{"formula": "HgP2", "sg": "P4_32_12", "case": "(001) surface plane, 9.8 Å thick", "xc": "PBEsol", "EA [eV]": 3.61}
{"formula": "CsNaSe", "sg": "P4/nmm", "case": "Hg_Na defect, 1/8 substitution", "xc": "r²SCAN", "substitution energy E_sub [eV]": 2.17}